## gaseous AlH3(NH3)⁺, doublet, cation of: amminetrihydridoaluminium
ωB97X-D3(BJ) results
maximum Hirshfeld spin population on a single terminal H atom bonded to the central Al: 0.32
integrated Hirshfeld spin density on the NH₃ ligand: 0.02